DFT results

Q: What does r2SCAN+rVV10 give for AgUCl6 (C2/m)?
A: The mean net atomic charge of Ag from Bader analysis is 0.67 e, the mean net atomic charge of U from Bader analysis is 2.49 e and the mean net atomic charge of Cl from Bader analysis is -0.53 e.

Q: What does r²SCAN give for Mg₅Al (P1, triclinic)?
A: The mean net atomic charge of Al from Bader analysis is -2.51 e.

Task: estimate the r²SCAN result for Sc₃As (Cmcm, orthorhombic).
Answer: mean net atomic charge of Sc from Bader analysis 0.78 e and mean net atomic charge of As from Bader analysis -2.34 e

Q: What does r²SCAN give for Ni₆SiAs (P4/mmm, tetragonal)?
A: The mean net atomic charge of Ni from Bader analysis is -0.05 e, the mean net atomic charge of Si from Bader analysis is 0.45 e and the mean net atomic charge of As from Bader analysis is -0.16 e.

Task: estimate the r²SCAN result for CuScZrSe4 (Imma).
Answer: mean net atomic charge of Cu from Bader analysis 0.50 e, mean net atomic charge of Sc from Bader analysis 1.79 e, mean net atomic charge of Zr from Bader analysis 2.04 e and mean net atomic charge of Se from Bader analysis -1.08 e

Q: What does r²SCAN give for SrIrF₅ (C2/c, monoclinic)?
A: The mean net atomic charge of Sr from Bader analysis is 1.75 e, the mean net atomic charge of Ir from Bader analysis is 1.78 e and the mean net atomic charge of F from Bader analysis is -0.71 e.

Q: What does r2SCAN+rVV10 give for BaSrAs4 (Pm)?
A: The mean net atomic charge of Ba from Bader analysis is 1.27 e, the mean net atomic charge of Sr from Bader analysis is 1.39 e and the mean net atomic charge of As from Bader analysis is -0.67 e.

Q: What does r²SCAN give for TaMoPt₂ (I4/mmm, tetragonal)?
A: The mean net atomic charge of Ta from Bader analysis is 1.41 e, the mean net atomic charge of Mo from Bader analysis is 0.57 e and the mean net atomic charge of Pt from Bader analysis is -0.99 e.

Task: estimate the r²SCAN result for Hf₂SnB (R3̄m, rhombohedral).
Answer: mean net atomic charge of Hf from Bader analysis 1.59 e, mean net atomic charge of Sn from Bader analysis -0.96 e and mean net atomic charge of B from Bader analysis -2.22 e

Q: What does r²SCAN give for Ba2Ag3Sn6 (P-62m)?
A: The mean net atomic charge of Ba from Bader analysis is 1.26 e, the mean net atomic charge of Ag from Bader analysis is -0.55 e and the mean net atomic charge of Sn from Bader analysis is -0.14 e.

Task: estimate the r2SCAN+U result for K₁₁LiMn₄O₁₆ (I4̄2m, tetragonal).
Answer: mean net atomic charge of K from Bader analysis 0.85 e, mean net atomic charge of Li from Bader analysis 0.90 e, mean net atomic charge of Mn from Bader analysis 1.93 e and mean net atomic charge of O from Bader analysis -1.13 e

Task: estimate the r²SCAN result for Na5NiO2S (P4/mmm).
Answer: mean net atomic charge of Na from Bader analysis 0.84 e, mean net atomic charge of Ni from Bader analysis 0.26 e, mean net atomic charge of O from Bader analysis -1.40 e and mean net atomic charge of S from Bader analysis -1.66 e

Q: What does r2SCAN+U give for K2U3TaO12 (C2/m)?
A: The mean net atomic charge of K from Bader analysis is 0.91 e, the mean net atomic charge of U from Bader analysis is 3.01 e, the mean net atomic charge of Ta from Bader analysis is 3.06 e and the mean net atomic charge of O from Bader analysis is -1.16 e.

Q: What does r2SCAN+rVV10 give for vacancy-ordered double perovskite Cs₂TeCl₆?
A: The mean net atomic charge of Cs from Bader analysis is 0.88 e, the mean net atomic charge of Te from Bader analysis is 1.82 e and the mean net atomic charge of Cl from Bader analysis is -0.60 e.

Task: estimate the r²SCAN result for CaAgSn (Imm2).
Answer: mean net atomic charge of Ca from Bader analysis 1.39 e, mean net atomic charge of Ag from Bader analysis -0.67 e and mean net atomic charge of Sn from Bader analysis -0.72 e

Task: estimate the r²SCAN result for Ni₂InSn₂ (Pmmn, orthorhombic).
Answer: mean net atomic charge of Ni from Bader analysis -0.41 e, mean net atomic charge of In from Bader analysis 0.40 e and mean net atomic charge of Sn from Bader analysis 0.22 e